Relaxed structures from a DFT study of Mg on Al's site at the As core of the 30° Shockley partial in AlAs (F-43m)

They can include metastable forms and reference structures, such as a clean host or a free molecule. Learned potentials proposed many of the starting structures, and made any amorphous part.

The defect in the dipole's cell (Al287As288Mg, charge -1), relaxed in r2SCAN:
576
Lattice="21.4726 -19.6914 0.9582 20.3661 19.6914 -0.876 0 0 16.0645" pbc="T T T"
As 12.512 9.42 -0.374
Al 14.849 10.23 -0.252
Al 28.769 10.238 -0.315
As 17.219 6.144 -0.205
As 24.187 6.131 -0.177
Al 26.499 6.946 -0.233
Al 19.542 6.952 -0.173
As 19.513 9.408 -0.186
As 26.466 9.401 -0.236
Al 21.834 10.221 -0.182
As 14.877 12.694 -0.227
Al 17.21 13.511 -0.152
Al 24.145 13.492 -0.177
Al 24.256 3.675 -0.12
As 21.831 12.676 -0.146
As 24.162 15.939 -0.101
As 17.275 15.97 -0.062
Al 15.256 0.42 0.021
Al 22.066 0.4 0.027
Al 19.61 16.805 -0.039
As 13.026 -0.458 0.089
Al 26.906 -2.861 0.224
Al 13.009 -2.921 0.263
As 29.34 -6.948 0.384
Al 10.746 -6.322 0.447
As 10.785 -3.92 0.44
As 31.69 -3.596 0.371
Al 31.669 -6.08 0.475
As 8.401 -7.016 0.592
Al 6.092 -2.912 0.681
Al 34.046 -2.819 0.828
As 6.134 -0.493 0.784
Al 3.939 0.413 0.943
As 41.275 -0.423 1.07
Al 38.979 0.409 1.133
As 34.209 -0.375 1.228
As 4.264 2.868 1.226
Al 6.632 3.689 1.333
As 6.655 6.159 1.38
Al 34.546 3.748 1.477
As 34.587 6.197 1.511
As 32.237 3.02 1.634
Al 9.002 6.942 1.563
Al 11.347 10.272 1.611
As 9.64 -0.624 1.655
As 11.439 2.815 1.68
As 13.709 6.143 1.711
Al 29.956 7.008 1.656
As 29.94 9.452 1.673
Al 13.752 3.68 1.784
Al 27.723 3.682 1.827
As 20.708 6.134 1.842
As 27.664 6.142 1.769
Al 23.026 6.949 1.832
Al 16.038 6.956 1.79
As 16.024 9.417 1.768
As 22.995 9.406 1.822
Al 18.352 10.231 1.82
Al 25.311 10.223 1.781
As 25.305 12.677 1.813
As 30.078 -0.429 1.918
As 18.457 2.863 1.891
As 25.42 2.858 1.893
Al 20.775 3.678 1.902
As 18.366 12.69 1.857
Al 20.69 13.512 1.873
Al 23.067 16.808 1.937
As 23.254 -0.421 2.037
Al 11.793 0.379 2.01
Al 25.56 0.402 2.003
As 20.743 15.971 1.961
As 16.305 -0.411 2.095
Al 18.606 0.41 2.051
As 18.762 -16.818 2.211
Al 21.081 -15.991 2.178
Al 21.138 -6.149 2.25
As 21.078 -3.692 2.177
Al 16.431 -2.869 2.202
Al 23.395 -2.875 2.182
As 21.148 -13.528 2.252
Al 16.529 -12.691 2.308
Al 23.474 -12.713 2.265
As 16.532 -10.235 2.329
As 23.493 -10.249 2.287
Al 18.846 -9.422 2.286
Al 25.82 -9.43 2.331
As 18.822 -6.964 2.265
As 25.81 -6.968 2.298
Al 14.176 -6.161 2.342
As 14.134 -3.703 2.296
As 28.096 -3.687 2.272
Al 9.573 -2.988 2.347
Al 30.42 -2.83 2.307
Al 32.211 0.668 2.302
Al 28.139 -6.146 2.368
As 30.497 -10.269 2.471
Al 11.895 -9.451 2.461
As 11.879 -7.005 2.488
As 32.84 -6.94 2.514
Al 7.243 -6.176 2.61
Al 35.185 -6.155 2.729
As 7.253 -3.73 2.664
As 35.24 -3.695 2.817
Mg 7.502 0.431 2.762
Al 37.595 -2.885 2.912
As 2.854 -0.421 2.98
Al 0.565 0.414 3.034
As 37.816 -0.43 3.118
Al 35.516 0.373 3.216
As 7.846 2.922 3.34
As 35.666 2.856 3.445
Al 33.434 6.995 3.539
Al 10.177 3.637 3.611
As 10.205 6.117 3.598
As 12.522 9.437 3.643
Al 31.144 3.823 3.674
As 31.104 6.256 3.66
Al 12.523 6.964 3.697
Al 28.78 10.25 3.694
As 14.94 2.861 3.832
As 28.888 2.859 3.824
As 17.212 6.135 3.813
As 24.192 6.136 3.837
Al 19.537 6.949 3.844
Al 26.504 6.959 3.78
As 19.516 9.408 3.83
As 26.473 9.415 3.778
Al 14.854 10.245 3.765
Al 21.837 10.227 3.834
As 14.872 12.708 3.792
Al 24.164 13.511 3.837
As 21.948 2.858 3.919
Al 17.271 3.676 3.881
Al 24.255 3.678 3.893
As 21.846 12.686 3.87
Al 17.206 13.516 3.868
As 24.214 15.968 3.917
As 26.687 -0.421 4.045
Al 22.092 0.403 4.033
Al 28.992 0.382 3.963
As 17.26 15.975 3.964
Al 19.593 16.806 3.981
As 19.795 -0.419 4.051
Al 15.071 0.411 4.069
As 22.23 -16.813 4.178
Al 17.603 -15.996 4.233
Al 24.57 -15.997 4.191
As 17.605 -3.695 4.206
As 24.573 -3.695 4.213
Al 19.911 -2.874 4.176
Al 26.896 -2.868 4.247
As 12.739 -0.424 4.172
As 17.671 -13.53 4.301
As 24.635 -13.529 4.274
Al 19.988 -12.708 4.266
Al 26.967 -12.704 4.341
As 20.003 -10.245 4.291
Al 15.376 -9.428 4.348
Al 22.324 -9.429 4.29
As 15.353 -6.974 4.334
As 22.306 -6.968 4.267
Al 17.66 -6.151 4.274
Al 24.63 -6.153 4.292
Al 12.946 -2.876 4.288
As 13.071 -10.255 4.437
As 26.996 -10.236 4.353
As 29.345 -6.942 4.401
As 31.706 -3.585 4.382
Al 29.332 -9.419 4.456
Al 10.685 -6.136 4.476
Al 31.675 -6.074 4.489
As 10.634 -3.648 4.473
As 8.394 -6.991 4.601
Al 6.163 -2.872 4.74
Al 34.085 -2.849 4.831
As 6.366 -0.44 4.908
Al 32.281 0.667 4.891
Al 4.086 0.404 4.984
As 41.215 -0.421 5.097
Al 38.921 0.412 5.167
As 4.276 2.875 5.232
As 34.42 -0.441 5.26
Al 6.628 3.717 5.293
As 6.658 6.178 5.409
Al 34.57 3.752 5.477
As 34.596 6.2 5.528
Al 9.006 6.948 5.569
Al 11.348 10.276 5.627
As 11.393 2.804 5.706
As 32.281 2.998 5.653
As 13.697 6.127 5.731
Al 29.95 7.017 5.684
As 29.937 9.459 5.691
Al 13.732 3.658 5.811
Al 27.714 3.686 5.816
As 27.659 6.146 5.781
Al 16.03 6.947 5.807
Al 23.027 6.947 5.846
As 16.021 9.41 5.781
As 22.993 9.403 5.838
Al 18.35 10.226 5.835
Al 25.308 10.215 5.798
As 25.296 12.668 5.834
As 18.462 2.862 5.904
As 25.412 2.859 5.905
Al 20.778 3.677 5.917
As 20.709 6.133 5.858
As 18.368 12.687 5.87
Al 20.691 13.511 5.885
Al 23.064 16.813 5.938
As 16.322 -0.42 6.044
As 30.275 -0.363 5.961
Al 18.618 0.408 6.033
Al 25.527 0.402 6.034
As 20.744 15.97 5.969
As 23.231 -0.424 6.064
As 18.747 -16.816 6.228
Al 21.07 -15.988 6.192
As 21.075 -3.693 6.199
Al 16.433 -2.875 6.2
Al 23.391 -2.877 6.202
As 21.143 -13.525 6.267
Al 16.536 -12.688 6.323
Al 23.469 -12.704 6.278
As 16.535 -10.233 6.35
As 23.494 -10.24 6.302
Al 18.848 -9.421 6.304
Al 25.822 -9.421 6.35
As 18.821 -6.964 6.285
As 25.819 -6.957 6.315
Al 14.183 -6.169 6.341
Al 21.137 -6.151 6.269
As 14.137 -3.713 6.271
As 28.122 -3.665 6.285
Al 30.45 -2.793 6.32
Al 11.637 0.398 6.253
Al 11.894 -9.453 6.441
As 11.881 -7.007 6.429
Al 28.15 -6.13 6.384
As 30.499 -10.264 6.489
As 32.838 -6.937 6.533
Al 7.24 -6.219 6.638
Al 9.53 -3.002 6.614
As 7.232 -3.78 6.722
Al 35.181 -6.153 6.756
As 35.227 -3.692 6.859
Al 37.58 -2.876 6.94
As 2.838 -0.412 6.946
Al 0.554 0.422 7.019
Al 7.32 0.427 6.984
As 37.767 -0.418 7.176
As 9.519 -0.596 7.25
Al 35.467 0.434 7.305
As 7.77 2.855 7.327
As 35.665 2.892 7.473
Al 10.153 3.605 7.641
As 10.171 6.09 7.615
Al 33.428 7.001 7.551
Al 31.122 3.758 7.664
As 31.113 6.208 7.664
Al 12.504 6.944 7.712
As 12.512 9.422 7.658
Al 28.772 10.232 7.715
As 14.965 2.861 7.843
As 28.854 2.884 7.829
As 17.218 6.143 7.828
Al 26.499 6.945 7.799
As 19.515 9.41 7.847
As 26.467 9.4 7.796
Al 14.849 10.231 7.78
As 14.876 12.695 7.806
Al 29.027 0.434 7.913
As 21.945 2.856 7.937
Al 17.283 3.687 7.893
Al 24.256 3.675 7.912
As 24.187 6.131 7.855
Al 19.542 6.953 7.86
Al 21.836 10.225 7.85
As 21.837 12.683 7.887
Al 17.21 13.511 7.881
Al 24.152 13.502 7.854
As 24.171 15.959 7.933
As 26.726 -0.411 8.032
As 17.273 15.97 7.972
Al 19.606 16.806 7.995
As 12.984 -0.458 8.136
As 19.758 -0.416 8.073
Al 15.229 0.416 8.059
Al 22.066 0.4 8.057
As 22.228 -16.809 8.188
Al 24.566 -15.985 8.191
As 17.589 -3.691 8.222
As 24.583 -3.69 8.226
Al 19.899 -2.872 8.193
Al 17.61 -15.989 8.257
As 17.674 -13.526 8.319
As 24.63 -13.522 8.286
Al 19.989 -12.706 8.284
As 20.007 -10.244 8.308
Al 22.327 -9.427 8.308
As 22.312 -6.967 8.283
Al 17.651 -6.149 8.29
Al 24.635 -6.148 8.308
Al 13.011 -2.922 8.297
Al 26.906 -2.861 8.256
Al 26.962 -12.7 8.362
As 13.051 -10.235 8.449
As 26.993 -10.234 8.374
Al 15.366 -9.426 8.364
As 15.339 -6.969 8.351
As 29.34 -6.946 8.419
As 31.69 -3.595 8.404
Al 29.33 -9.422 8.473
Al 10.745 -6.307 8.484
Al 31.67 -6.079 8.508
As 10.776 -3.896 8.481
As 8.405 -7.021 8.621
Al 6.107 -2.9 8.741
Al 34.045 -2.819 8.86
As 6.142 -0.432 8.925
Al 3.904 0.44 9.005
As 41.264 -0.422 9.111
Al 38.97 0.411 9.169
As 34.207 -0.375 9.257
As 4.235 2.886 9.253
Al 6.599 3.684 9.325
As 6.652 6.15 9.422
Al 34.546 3.747 9.508
As 34.587 6.196 9.541
Al 8.998 6.935 9.593
Al 11.345 10.266 9.644
As 11.437 2.819 9.7
As 32.237 3.02 9.666
As 13.705 6.139 9.743
Al 29.957 7.002 9.686
As 29.942 9.445 9.703
As 9.593 -0.616 9.783
Al 13.759 3.678 9.816
As 27.664 6.14 9.8
Al 16.036 6.954 9.823
As 16.022 9.415 9.8
Al 25.31 10.218 9.813
As 25.301 12.673 9.845
As 18.458 2.862 9.922
As 25.42 2.858 9.924
Al 20.775 3.677 9.934
Al 27.724 3.681 9.859
As 20.708 6.133 9.875
Al 23.026 6.948 9.864
As 22.994 9.405 9.854
Al 18.35 10.23 9.853
As 18.365 12.689 9.89
Al 20.69 13.511 9.906
As 30.077 -0.429 9.951
Al 25.561 0.402 10.034
As 20.74 15.97 9.994
Al 23.062 16.805 9.972
As 16.306 -0.416 10.12
As 23.255 -0.421 10.067
Al 11.783 0.401 10.071
Al 18.607 0.409 10.079
As 18.758 -16.817 10.245
Al 21.076 -15.988 10.21
As 21.079 -3.692 10.208
Al 16.437 -2.873 10.232
Al 23.395 -2.875 10.214
As 21.143 -13.526 10.286
Al 16.529 -12.692 10.339
Al 23.468 -12.709 10.298
As 23.491 -10.246 10.322
Al 18.846 -9.423 10.317
As 18.823 -6.965 10.296
As 25.809 -6.965 10.334
Al 21.139 -6.15 10.282
As 14.141 -3.709 10.323
As 28.095 -3.687 10.305
Al 30.419 -2.83 10.34
Al 32.21 0.668 10.334
As 16.533 -10.237 10.36
Al 25.817 -9.426 10.37
Al 14.182 -6.168 10.372
Al 28.138 -6.145 10.403
Al 9.565 -3.019 10.412
As 30.494 -10.275 10.506
Al 11.897 -9.457 10.488
As 11.885 -7.011 10.512
As 32.838 -6.945 10.548
Al 7.245 -6.21 10.64
As 7.257 -3.762 10.696
Al 35.182 -6.159 10.762
As 35.236 -3.698 10.849
Al 7.499 0.411 10.787
Al 37.59 -2.886 10.945
As 2.834 -0.423 11.022
Al 0.545 0.418 11.076
As 37.805 -0.431 11.151
Al 35.508 0.373 11.249
As 7.819 2.823 11.322
As 35.663 2.855 11.478
Al 10.189 3.587 11.648
As 10.18 6.075 11.63
Al 33.434 6.991 11.569
Al 31.143 3.822 11.707
As 31.103 6.254 11.693
Al 12.508 6.939 11.73
As 12.511 9.417 11.675
Al 28.783 10.237 11.725
As 17.212 6.134 11.845
Al 26.504 6.956 11.812
As 26.473 9.411 11.81
Al 14.846 10.234 11.797
As 14.867 12.699 11.824
As 14.944 2.857 11.863
As 28.887 2.858 11.856
Al 17.275 3.675 11.913
Al 24.256 3.677 11.925
As 24.192 6.134 11.869
Al 19.538 6.949 11.876
As 19.516 9.408 11.862
Al 21.838 10.227 11.866
As 21.848 12.687 11.902
Al 17.201 13.511 11.9
Al 24.167 13.51 11.872
As 24.22 15.973 11.948
Al 28.99 0.381 11.996
As 21.948 2.858 11.95
As 17.254 15.97 11.995
Al 19.586 16.803 12.014
As 19.799 -0.42 12.078
As 26.686 -0.421 12.078
Al 15.088 0.408 12.096
Al 22.095 0.403 12.063
As 22.222 -16.811 12.213
Al 24.558 -15.989 12.229
As 17.608 -3.697 12.237
As 24.572 -3.694 12.246
Al 19.913 -2.875 12.207
As 12.759 -0.434 12.198
Al 17.6 -15.995 12.267
As 17.669 -13.53 12.334
As 24.628 -13.526 12.31
Al 19.984 -12.708 12.301
As 20.001 -10.245 12.325
Al 22.322 -9.429 12.325
As 22.305 -6.968 12.3
Al 17.662 -6.153 12.305
Al 24.628 -6.151 12.327
Al 12.96 -2.889 12.317
Al 26.895 -2.868 12.28
Al 26.963 -12.713 12.38
As 26.995 -10.244 12.388
Al 15.377 -9.431 12.38
As 15.356 -6.978 12.365
As 29.343 -6.947 12.434
As 31.704 -3.589 12.415
As 13.073 -10.26 12.465
Al 29.33 -9.425 12.491
Al 10.695 -6.16 12.505
Al 31.673 -6.078 12.522
As 10.653 -3.676 12.506
As 8.401 -7.007 12.63
Al 6.181 -2.902 12.753
As 6.439 -0.439 12.848
Al 34.082 -2.851 12.864
Al 32.279 0.667 12.924
Al 4.098 0.401 12.993
As 41.196 -0.424 13.129
Al 38.907 0.413 13.199
As 34.416 -0.443 13.295
As 4.272 2.862 13.262
Al 6.625 3.661 13.341
As 6.665 6.133 13.426
Al 34.568 3.753 13.51
As 34.594 6.201 13.562
Al 9.005 6.93 13.607
As 11.4 2.788 13.743
As 32.279 2.998 13.687
Al 29.95 7.015 13.718
As 29.937 9.456 13.727
Al 11.344 10.267 13.659
Al 13.738 3.653 13.843
Al 27.714 3.685 13.848
As 13.694 6.121 13.764
As 27.659 6.145 13.814
Al 16.028 6.945 13.838
As 16.018 9.407 13.813
Al 25.308 10.212 13.829
As 18.465 2.862 13.936
As 25.411 2.859 13.938
Al 20.78 3.677 13.949
As 20.71 6.133 13.889
Al 23.027 6.945 13.878
As 22.992 9.401 13.87
Al 18.348 10.224 13.867
As 18.365 12.684 13.901
As 25.296 12.663 13.866
Al 20.69 13.508 13.917
As 30.273 -0.364 13.993
As 20.743 15.967 13.997
Al 23.064 16.809 13.973
As 16.339 -0.421 14.07
As 23.23 -0.423 14.097
Al 18.63 0.409 14.061
Al 25.527 0.402 14.067
Al 21.068 -15.988 14.23
As 21.074 -3.693 14.233
Al 16.438 -2.877 14.232
Al 23.39 -2.876 14.235
As 18.745 -16.816 14.262
As 21.14 -13.525 14.302
Al 23.465 -12.706 14.317
As 23.492 -10.242 14.336
Al 18.846 -9.421 14.338
As 18.82 -6.963 14.32
As 25.818 -6.958 14.347
Al 21.136 -6.15 14.303
As 14.144 -3.718 14.304
As 28.12 -3.666 14.317
Al 11.669 0.379 14.276
Al 16.534 -12.688 14.357
As 16.533 -10.233 14.384
Al 25.82 -9.422 14.382
Al 14.185 -6.173 14.372
Al 28.149 -6.131 14.416
Al 30.449 -2.794 14.352
As 30.496 -10.28 14.52
Al 11.897 -9.464 14.472
As 11.888 -7.022 14.459
As 32.835 -6.944 14.564
Al 9.546 -3.029 14.635
Al 7.243 -6.23 14.663
As 7.242 -3.796 14.739
Al 35.178 -6.157 14.788
As 35.225 -3.696 14.891
Al 37.578 -2.879 14.973
As 2.841 -0.416 14.952
Al 0.557 0.419 15.034
Al 7.371 0.403 14.999
As 9.569 -0.628 15.225
As 37.763 -0.42 15.211
Al 35.465 0.434 15.338
As 7.784 2.836 15.373
As 35.664 2.892 15.506
Al 33.428 7.003 15.586
Al 10.166 3.594 15.685
Al 31.121 3.759 15.698
As 10.173 6.082 15.651
As 31.112 6.209 15.699
Al 12.504 6.942 15.747
Al 29.026 0.434 15.946
As 14.969 2.864 15.877
As 28.853 2.884 15.862
Al 17.285 3.689 15.925
As 21.945 2.856 15.97
As 19.758 -0.415 16.108
As 26.725 -0.412 16.064
As 22.235 -16.812 16.22
Al 24.579 -16 16.243
Al 19.898 -2.871 16.226
Al 17.609 -15.989 16.291
As 24.634 -13.532 16.316
Al 19.988 -12.706 16.319
As 20.006 -10.244 16.341
Al 22.326 -9.427 16.342
As 22.311 -6.966 16.316
Al 17.649 -6.147 16.325
Al 24.634 -6.148 16.34
As 17.588 -3.689 16.258
As 24.582 -3.69 16.259
As 17.673 -13.525 16.353
Al 26.968 -12.716 16.384
As 26.995 -10.246 16.397
Al 15.364 -9.424 16.399
As 15.337 -6.967 16.387
As 13.05 -10.234 16.486
Al 29.33 -9.426 16.503
